Calculated properties

At the SG4 level, the (11-20) face of Cd4S3Te (No. 160) (film thickness 6.3 Å) shows an ionisation energy of 5.5 eV.

At the r2SCAN+rVV10 level, the (100) face of KNa2VO4 (No. 121) (film thickness 14.3 Å) shows an ionisation energy of 6.5 eV.

At the TASK level, the (110) surface of Pb2SeTe (I41/amd) (8.9 Å film) shows an ionisation energy of 4.9 eV.

According to HSE, a nanosheet of HfSn2PtSe8 has an ionisation energy of 6.3 eV.

At the TM level, a nanosheet of Hf2SnS6 (No. 162) (3-layer-thick film) shows an ionisation energy of 6.6 eV.

At the HISS level, a (010)-oriented film of AgCo2NiF8 (~10 Å thick, indexed on the ordered crystal's axes) (remark: not the ground state) shows an ionisation energy of 7.5 eV.

According to vdW-DF3-opt2, the (110) face of GaAl4N5 (No. 87) (film thickness 18.3 Å) has an ionisation energy of 5.4 eV.

At the HSE level, the (001) face of wolframite-type MgMoO4 (film thickness 4.9 Å) shows an ionisation energy of 8.8 eV.

According to rMS-RPBEl, the (001) face of PdTeI (No. 131) (film thickness 11.2 Å) has an ionisation energy of 5.2 eV.

At the r²SCAN level, a nanosheet of Zr2Sn3S3Se7 (No. 8) (1 ML) (remark: doubtful) shows an ionisation energy of 6.2 eV.

At the r2SCAN+D3(BJ)-ATM level, the (11-20) face of HgAlSCl (No. 156) (film thickness 9.1 Å) shows an ionisation energy of 5.4 eV.

According to HISS, the (10-11) surface of Ca2SF2 (P-3m1) (9.0 Å film) has an ionisation energy of 3.0 eV.

According to r2SCAN+D3(BJ), a nanosheet of HfPt2S3Se3 (No. 8) (3-layer-thick film) (remark: doubtful) has an ionisation energy of 5.8 eV.

At the HSE level, a (110)-oriented film of Cs2NaTiCl6 (approx. thickness 11 Å, F instead of the outermost Cl) shows an ionisation energy of 4.9 eV.

According to LDA, a nanosheet of Zr4S7Se has an ionisation energy of 6.6 eV.

According to HSE, the (10-10) face of Rb2AgCoCl6 (No. 164) (film thickness 5.9 Å) has an ionisation energy of 5.9 eV.

According to TASK, a nanosheet of Bi2OS2 (No. 12) (1 ML) has an ionisation energy of 5.5 eV.

According to HISS, the (010) face of AgAlS2 (No. 33) (film thickness 3.9 Å) has an ionisation energy of 7.4 eV.

According to r²SCAN, the (010) surface of Pb4SnSTe4 (Cm) (9.1 Å film) has an ionisation energy of 4.8 eV.

At the LDA level, the (010) face of ScIn2N3 (No. 71) (film thickness 11.6 Å) shows an ionisation energy of 4.5 eV.

According to r²SCAN, the (100) face of MgBeSn2As4 (No. 82) (film thickness 14.4 Å) has an ionisation energy of 4.8 eV.

According to r²SCAN, the (11-20) face of RbIrTe2 (No. 166) (film thickness 10.3 Å) has an ionisation energy of 3.4 eV.

At the vdW-DF-cx level, the (010) face of BaLaNO (No. 29) (film thickness 8.6 Å) shows an ionisation energy of 1.1 eV.

According to r²SCAN, the (010) surface of KTl2Br3 (Immm) (13.1 Å film) has an ionisation energy of 5.6 eV.

At the r²SCAN level, the (010) face of IrSiTe (No. 14) (film thickness 12.5 Å) shows an ionisation energy of 5.1 eV.

According to HSE, a nanosheet of PtSe2 has an ionisation energy of 6.0 eV.

According to r²SCAN, the (110) surface of Rb2MgCdF6 (Fm-3m) (11.9 Å film) has an ionisation energy of 7.3 eV.

At the r²SCAN level, the (010) face of Ag2Te2S (No. 12) (film thickness 4.2 Å) shows an ionisation energy of 5.5 eV.

At the TASK level, the (110) face of Fr5HF4 (No. 87) (film thickness 13.7 Å) shows an ionisation energy of 2.9 eV.

According to HSE, the (010) surface of In5NP2As2 (Cm) (4.1 Å film) has an ionisation energy of 5.8 eV.

At the TASK level, the (010) face of YbBr2 (No. 58) (film thickness 6.8 Å) (remark: 4f levels left out) shows an ionisation energy of 7.9 eV.

At the TM level, the (010) surface of Hg2Zn2S3Se (Cm) (10.0 Å film) shows an ionisation energy of 5.8 eV.